DFT results

Co4N in Pm-3m, +2.4% biaxial strain in the (001) plane / r2SCAN meta-GGA / calculated density: 7.894 g/cm^3 / average nearest-neighbor distance: 2.015 Å / minimum first-shell distance around Co: 1.826 Å / maximum distance from Co to its first-shell neighbors: 2.682 Å / strain component in the direction normal to (001): -1.422 %
Ru2PtCuAl4 intermetallic in C222 / r2SCAN meta-GGA / calculated density: 8.650 g/cm^3 / average nearest-neighbor distance: 2.570 Å / a: 5.156 Å / b lattice parameter: 8.152 Å / unit-cell parameter c: 5.194 Å / average nearest-neighbor distance at the 14-coordinate Ru site: 2.783 Å
BaMgAu2Ga2 intermetallic in P-3m1 / r2SCAN meta-GGA / calculated density: 8.402 g/cm^3 / average nearest-neighbor distance: 2.814 Å / a: 4.497 Å / unit-cell parameter c: 7.841 Å / average nearest-neighbor distance at the 7-coordinate Ga site: 2.802 Å
Be2Zn2TeSe3 in Pm / r2SCAN meta-GGA / calculated density: 5.018 g/cm^3 / average nearest-neighbor distance: 2.337 Å / a: 6.447 Å / b lattice parameter: 3.884 Å / unit-cell parameter c: 6.785 Å / β angle of the conventional unit cell: 90.42 °
HfAuCuAl in F-43m / r2SCAN meta-GGA / calculated density: 11.85 g/cm^3 / average nearest-neighbor distance: 2.768 Å / a: 6.392 Å / average nearest-neighbor distance at the 8-coordinate Au site: 2.768 Å
IrCu2 intermetallic in Immm / r2SCAN meta-GGA / calculated density: 14.01 g/cm^3 / average nearest-neighbor distance: 2.538 Å / a: 2.538 Å / b lattice parameter: 3.776 Å / unit-cell parameter c: 7.899 Å / average nearest-neighbor distance at the 12-coordinate Cu site: 2.613 Å
TlIn4Cl2Br3 in C2/m / r2SCAN meta-GGA / calculated density: 4.638 g/cm^3 / average nearest-neighbor distance: 3.218 Å / a: 15.41 Å / b lattice parameter: 4.634 Å / unit-cell parameter c: 11.20 Å / β angle of the conventional unit cell: 119.3 °
ZrNbCGa in P-3m1 / r2SCAN meta-GGA / calculated density: 7.038 g/cm^3 / average nearest-neighbor distance: 2.395 Å / a: 3.237 Å / unit-cell parameter c: 13.83 Å / average nearest-neighbor distance at the 6-coordinate Ga site: 2.904 Å
SrMgIn2 in Fm-3m / r2SCAN meta-GGA / calculated density: 5.145 g/cm^3 / average nearest-neighbor distance: 3.296 Å / a: 7.611 Å / average nearest-neighbor distance at the 8-coordinate Sr site: 3.296 Å
Hf2Ta2CN2 in Imm2 / r2SCAN meta-GGA / calculated density: 14.17 g/cm^3 / average nearest-neighbor distance: 2.184 Å / a: 4.423 Å / b lattice parameter: 4.531 Å / unit-cell parameter c: 8.878 Å / mean first-shell distance ⟨R⟩ for the Ta site: 2.216 Å
LaMnPb in P4/nmm / DFT (PBEsol) (remark: not the ground state) / calculated density: 8.570 g/cm^3 / average nearest-neighbor distance: 2.951 Å / a: 4.636 Å / unit-cell parameter c: 7.230 Å / average nearest-neighbor distance at the 4-coordinate Pb site: 2.814 Å
ordered CdS0.25Se0.25Te0.5 in Pmm2 / r²SCAN+rVV10 / calculated density: 6.654 g/cm^3 / average nearest-neighbor distance: 2.715 Å / a: 4.255 Å / b lattice parameter: 11.12 Å / unit-cell parameter c: 4.302 Å / mean first-shell distance ⟨R⟩ for the Cd site: 2.756 Å
Hf4Ga2CN in P-3m1 / r2SCAN meta-GGA / calculated density: 11.56 g/cm^3 / average nearest-neighbor distance: 2.410 Å / a: 3.251 Å / unit-cell parameter c: 13.80 Å / average nearest-neighbor distance at the 3-coordinate Hf site: 2.252 Å
calcium copper ruthenium germanide (CaCuRuGe2) in I-4m2 / r2SCAN meta-GGA / calculated density: 6.620 g/cm^3 / average nearest-neighbor distance: 2.581 Å / a: 4.063 Å / unit-cell parameter c: 10.63 Å / average nearest-neighbor distance at the 4-coordinate Cu site: 2.436 Å
Cs2ThPbSeS3 in Pm / r2SCAN meta-GGA / calculated density: 5.494 g/cm^3 / average nearest-neighbor distance: 3.014 Å / a: 7.537 Å / b lattice parameter: 4.350 Å / unit-cell parameter c: 8.492 Å / β angle of the conventional unit cell: 107.1 °
ZnAl2Te4 in P4/nbm / r2SCAN meta-GGA / calculated density: 4.983 g/cm^3 / average nearest-neighbor distance: 2.717 Å / a: 7.884 Å / unit-cell parameter c: 6.752 Å / average nearest-neighbor distance at the 8-coordinate Zn site: 3.324 Å; vs observed: ZnAl2Te4 (defect chalcopyrite (uncertain), I-4): density 4.95 g/cm³
NaCa2PO in P4/mmm / r2SCAN meta-GGA / calculated density: 2.645 g/cm^3 / average nearest-neighbor distance: 2.441 Å / a: 4.640 Å / unit-cell parameter c: 4.377 Å / average nearest-neighbor distance at the 12-coordinate P site: 3.220 Å
Mg3Pt2Au intermetallic in P4/mmm / r2SCAN meta-GGA (remark: doubtful) / calculated density: 11.33 g/cm^3
KHI2 in R-3m / r2SCAN meta-GGA / calculated density: 2.651 g/cm^3 / average nearest-neighbor distance: 2.321 Å / a: 5.457 Å / unit-cell parameter c: 21.41 Å / mean first-shell distance ⟨R⟩ for the I site: 1.907 Å
Zr2NbC3 in I4/mmm / r2SCAN meta-GGA / calculated density: 6.945 g/cm^3 / average nearest-neighbor distance: 2.270 Å / a: 3.278 Å / unit-cell parameter c: 13.86 Å / average nearest-neighbor distance at the 6-coordinate Nb site: 2.295 Å
Ti3MoRh2 intermetallic in P4/mmm / r2SCAN meta-GGA / calculated density: 8.197 g/cm^3 / average nearest-neighbor distance: 2.664 Å / a: 3.118 Å / unit-cell parameter c: 9.281 Å / average nearest-neighbor distance at the 14-coordinate Rh site: 2.873 Å
WPt intermetallic in Pmma / r2SCAN meta-GGA / calculated density: 20.63 g/cm^3 / average nearest-neighbor distance: 2.738 Å / a: 4.486 Å / b lattice parameter: 2.738 Å / unit-cell parameter c: 4.966 Å / average nearest-neighbor distance at the 12-coordinate W site: 2.785 Å
GeTiO4 in C2221 / HSE06 hybrid DFT / calculated density: 2.403 g/cm^3 / average nearest-neighbor distance: 1.742 Å / a: 8.008 Å / b lattice parameter: 8.011 Å / unit-cell parameter c: 7.950 Å / average nearest-neighbor distance at the 4-coordinate Ti site: 1.791 Å
niobium gallium bromide (NbGaBr6) in R-3 / r2SCAN meta-GGA / calculated density: 4.211 g/cm^3 / average nearest-neighbor distance: 2.597 Å / a: 6.822 Å / unit-cell parameter c: 18.84 Å / mean first-shell distance ⟨R⟩ for the Br site: 2.535 Å